Simulation summary

Crystal; Case; Theory; Remark; Result
bare W(110); "reaction HfCp(NMe2)3 → C11H22HfN3* + H* (by C-H scission; HfCp(NMe2)3 = (cyclopentadienyl)tris(dimethylamido)hafnium) at a full inhibitor layer of (dimethylamino)dimethyl(octyl)silane (bound by SiMe2(nOct)(NMe2) → SiC11H26N* + CH3*; 1.3 per nm²), less one molecule per cell,, 1.48 nm² cell, gas at 10 Pa"; transition-state theory on rev-vdW-DF2//r2SCAN+rVV10; "not checked against measurements; the inhibitors move aside, over an unknown barrier; with estimated vibrations"; "Ea(from adsorbed state, 250 °C) in the Arrhenius rate law 0.74 eV; base-10 logarithm of the unimolecular rate constant from the adsorbed state in s⁻¹ at 250 °C 6.0; common logarithm of the rate coefficient for the reverse process (per second) at 250 °C 2.0; log10 of the reaction probability at 250 °C -0.3"
hydroxylated m-HfO₂(-111) (2.3 terminal OH/nm², 2.3 bridging OH/nm²); "reaction O-H* + HfCl4 → O-HfCl3* + HCl at a full inhibitor layer of butanethiol (bound by BuSH + OH* → C4H9S* + H2O; 3.8 per nm²), less one molecule per cell,, 1.31 nm² cell, gas at 10 Pa"; transition-state theory on r2SCAN+rVV10; "not checked against measurements; from a constrained structure, not a true saddle; with estimated vibrations"; "Ea(from adsorbed state, 250 °C) in the Arrhenius rate law 0.69 eV; log10 of the prefactor of the reaction from the adsorbed state in s⁻¹ at 250 °C 13.1; base-10 logarithm of the unimolecular rate constant from the adsorbed state in s⁻¹ at 250 °C 6.4; common logarithm of the rate coefficient for the reverse process (per second) at 250 °C 12.7; log10 of the reaction probability at 250 °C 0.0"